{"formula": "GaIn6NAs6", "sg": "R3m", "xc": "r2SCAN", "density of electronic states g(E) within roughly 0.4 eV on either side of the Fermi level [states/eV per atom]": 0.090}
{"formula": "SnLaAl", "sg": "P4/nmm", "xc": "HISS+SOC", "density of electronic states g(E) within roughly 0.2 eV on either side of the Fermi level [states/eV per atom]": 0.521}
{"formula": "SnW2S3Se3", "sg": "Cm", "case": "(001) in-plane biaxial strain of +0.8%", "xc": "rVV10", "energy relative to the unstrained structure [meV atom⁻¹]": 0.807, "mean in-plane normal stress in the tension-positive convention [GPa]": 0.711}
{"formula": "NaInSTe", "sg": "Cc", "xc": "HSE06", "calculated band gap [eV]": 2.38}
{"formula": "Cd3MgS3Se", "sg": "P3m1", "case": "under 3 GPa", "xc": "PBEsol", "average volume per atom [Å³/atom]": 23.9}
{"formula": "rock-salt CsBr", "sg": "Fm-3m", "xc": "LDA", "average volume per atom [Å³/atom]": 43.2}
{"formula": "LaHf2Cd3In6", "sg": "C2/m", "case": "on the lattice of LaHf2Zn3In6", "xc": "MACE-MPA-0 (machine-learned potential)", "remark": "without LO-TO splitting", "highest phonon wavenumber at q = 0 (without LO–TO splitting) [1/cm]": 198}
{"formula": "InNb8", "sg": "Fmmm", "xc": "r2SCAN+D3(BJ)", "density of electronic states g(E) within roughly 0.2 eV on either side of the Fermi level [states/eV per atom]": 0.919}